Simulation summary

AcOF (space group F-43m), (111) surface / DFT (r2SCAN) (remark: may be polar) / surface energy σ 0.99 J/m2
BeGaBO4 (space group I-4, #82) / hybrid DFT (HSE06) / calculated Eg 6.42 eV
Rb2Tl2PbO6 (space group C2/m, #12) / full matrix elements in PBEsol, on HSE06's bands / μe from full e–ph matrix elements 110 cm2/V·s
Sc3HfSi4O13N (space group P2/m, #10) / DFT (r2SCAN) / ΔEf -3.27 eV atom⁻¹
DyTaB4 (space group P6/mmm, #191) / DFT (r2SCAN) (remark: 4f moments left out) / magnetization M 0.00 μB per atom
YTaB4 (space group Pbam, #55), (041) surface / DFT (r2SCAN) / surface energy σ 2.32 J/m2
Nd2BeO4 (space group P21/c, #14) / DFT (r2SCAN) / G 71 GPa / E 182 GPa
BiRh3S6 (space group P-31c, #163), temperature: 300 / Boltzmann equation in r2SCAN+rVV10 / directionally averaged lattice thermal conductivity κL at 300 K from the r2SCAN phonon BTE 6.68 W/m·K / lattice thermal conductivity along the least conductive direction at 300 K (BTE, r2SCAN) 2.75 W/m·K / ratio of largest to smallest principal lattice thermal conductivity at 300 K from the phonon Boltzmann equation at the r²SCAN level 3.15 / mean phonon Γ/ω at 300 K (r2SCAN BTE) 0.91 %
Ag2CdGeS4 (space group I-42m, #121), temperature: 900, bands: hse06, carriers: holes, doping: 19 / r2SCAN's bands fitted to HSE06's (with spin-orbit coupling) / HSE06+SOC band gap of the bands used 1.63 eV
Ca2PO3N (space group Pnma, #62) / DFT (r2SCAN) / ΔEf -2.65 eV atom⁻¹
InBi (space group P4/mmm), (201) surface / DFT (PBEsol) / work function Φ 3.99 eV
Sr3LaAgMn2O9 (space group P321), (10-10) surface / DFT (r2SCAN) / ionization potential (IP) 5.16 eV